Simulation summary

- tetragonal N4 Ti4 V1 (No. 87): SevenNet-l3i5 (machine-learned potential) K_0 240 GPa